Calculated properties

r2SCAN run on BaGaAl (P4/nmm), (100) surface, 6.7 Å film finished: mean nearest-neighbour (NN) spacing = 2.905 Å, slab thickness between the outermost nuclei = 4.940 Å, shortest interatomic contact = 2.614 Å
r2SCAN run on RhNi4Cu4 (110) (I4/mmm), 10.7 Å thick finished: mean nearest-neighbour (NN) spacing = 2.467 Å, slab thickness between the outermost nuclei = 8.865 Å, shortest interatomic contact = 2.440 Å
r2SCAN run on TaNb2 (010) (Cmmm), 6.9 Å thick finished: mean nearest-neighbour (NN) spacing = 2.801 Å, slab thickness between the outermost nuclei = 4.588 Å, shortest interatomic contact = 2.774 Å
HSE06 run on chalcopyrite GaAlAs2 (110) (I-42d), 18.0 Å thick finished: mean nearest-neighbour (NN) spacing = 2.447 Å, slab thickness between the outermost nuclei = 16.52 Å, shortest interatomic contact = 2.420 Å
r²SCAN+D3(BJ) run on MgPt3O8 (R-3m), two-dimensional (2D) nanosheet, 1-layer finished: mean nearest-neighbour (NN) spacing = 1.994 Å, distance between the outermost atomic planes = 1.971 Å, lattice parameter along the a axis = 6.161 Å
r²SCAN+D3(BJ) run on W2Mo3S5Se5 (Cm), two-dimensional (2D) nanosheet, 2 layers thick finished: mean nearest-neighbour (NN) spacing = 2.440 Å, distance between the outermost atomic planes = 9.951 Å, average spacing between adjacent layers = 6.400 Å
HSE06 run on Mg2SeTe (11-20) (P3m1), 13.2 Å thick finished: mean nearest-neighbour (NN) spacing = 2.597 Å, slab thickness between the outermost nuclei = 11.80 Å, shortest interatomic contact = 2.485 Å
HSE06 run on RbI3 (001) (Pnma), 14.7 Å thick finished: mean nearest-neighbour (NN) spacing = 3.106 Å, slab thickness between the outermost nuclei = 14.92 Å, shortest interatomic contact = 2.784 Å
r2SCAN run on ZrGeO4 (010) (P21/c), 4.7 Å thick finished: mean nearest-neighbour (NN) spacing = 1.857 Å, slab thickness between the outermost nuclei = 4.271 Å, shortest interatomic contact = 1.802 Å
r2SCAN run on Ti5NbAl6 (001) (Immm), 11.9 Å thick finished: mean nearest-neighbour (NN) spacing = 2.783 Å, slab thickness between the outermost nuclei = 9.903 Å, shortest interatomic contact = 2.766 Å
r2SCAN run on Sc5C (11-20) (R-3m), 6.5 Å thick finished: mean nearest-neighbour (NN) spacing = 2.609 Å, slab thickness between the outermost nuclei = 4.887 Å, shortest interatomic contact = 2.130 Å
HSE06+D3 run on MgBi2Te4 (R-3m), two-dimensional (2D) nanosheet, 2 layers thick finished: mean nearest-neighbour (NN) spacing = 3.000 Å, distance between the outermost atomic planes = 24.70 Å, average spacing between adjacent layers = 13.89 Å
PBEsol run on IrRhCoCu (P3m1), (11-20) surface, 6.6 Å film finished: mean nearest-neighbour (NN) spacing = 2.469 Å, slab thickness between the outermost nuclei = 5.141 Å, shortest interatomic contact = 2.406 Å
r2SCAN run on Ca2PtAu (010) (Amm2), 7.8 Å thick finished: mean nearest-neighbour (NN) spacing = 2.823 Å, slab thickness between the outermost nuclei = 5.881 Å, shortest interatomic contact = 2.757 Å
PBEsol run on CoCuSn4, (11-20) thin film, around 9 Å thick, {110} surface in the parent cubic setting, substitutional Ag on the outermost Sn sites finished: mean nearest-neighbour (NN) spacing = 2.581 Å, distance between the outermost atomic planes = 6.393 Å, minimum distance d_min from a substitution site to any atom in the rest of the slab = 2.587 Å
PBEsol run on Co4Cu, (110) film, about 12 Å thick ({210} on the underlying cubic axes), with Ru for the outermost Co finished: mean nearest-neighbour (NN) spacing = 2.425 Å, distance between the outermost atomic planes = 10.91 Å, minimum distance d_min from a substitution site to any atom in the rest of the slab = 2.399 Å
r2SCAN run on Mn2IrN (11-20) (P-6m2), 11.9 Å thick (remark: doubtful: the cells may be in different spin or electronic states, so their differences needn't come from the stated change) finished: mean nearest-neighbour (NN) spacing = 2.128 Å, slab thickness between the outermost nuclei = 11.38 Å, shortest interatomic contact = 1.968 Å
PBEsol run on Mn2Pt5Zn, (100) thin film, around 8 Å thick, {110} surface in the parent cubic setting, substitutional Cr on the outermost Mn sites finished: mean nearest-neighbour (NN) spacing = 2.563 Å, distance between the outermost atomic planes = 7.353 Å, minimum distance d_min from a substitution site to any atom in the rest of the slab = 2.518 Å
PBEsol run on ZrSbSe (100) (Immm), 7.5 Å thick finished: mean nearest-neighbour (NN) spacing = 2.662 Å, slab thickness between the outermost nuclei = 6.336 Å, shortest interatomic contact = 2.485 Å
HSE06 run on InGaP2 (010) (Cm), 10.0 Å thick finished: mean nearest-neighbour (NN) spacing = 2.398 Å, slab thickness between the outermost nuclei = 8.585 Å, shortest interatomic contact = 2.320 Å
HSE06 run on In2AlN3 (100) (I-4m2), 5.1 Å thick finished: mean nearest-neighbour (NN) spacing = 1.971 Å, slab thickness between the outermost nuclei = 3.597 Å, shortest interatomic contact = 1.837 Å
r2SCAN run on AlBiS2 (010) (P2/c), 10.5 Å thick finished: mean nearest-neighbour (NN) spacing = 2.445 Å, slab thickness between the outermost nuclei = 9.136 Å, shortest interatomic contact = 2.265 Å
r2SCAN run on LiNbOsSn (110) (F-43m), 11.1 Å thick finished: mean nearest-neighbour (NN) spacing = 2.653 Å, slab thickness between the outermost nuclei = 10.72 Å, shortest interatomic contact = 2.574 Å
r2SCAN run on CaCo2Sn2 (I4/mmm), (101) surface, 7.8 Å film finished: mean nearest-neighbour (NN) spacing = 2.502 Å, slab thickness between the outermost nuclei = 7.210 Å, shortest interatomic contact = 2.388 Å